monoclinic HgTlInPbBr4 in Cm
functional: r²SCAN
mean bond length at the Tl site for 8-fold coordination: 3.404 Å
mean bond length at the In site for 8-fold coordination: 3.356 Å